{"formula": "InGaZnO4 (amorphous)", "case": "O atom (bonded to 2 Ga and 1 Zn; 2.65 Å from the defect) at interstitial H (charge -1; as H on metal; nearest metals Zn at 1.7 Å, Zn at 1.8 Å, Ga at 3.0 Å, Ga at 3.0 Å and Zn at 3.2 Å)", "xc": "LAK on r2SCAN geometries", "remark": "such values missed their lab check; a learned potential made the glass; usually not the lowest form at this charge", "¹⁷O NMR quadrupolar coupling parameter C_Q [MHz]": 4.64}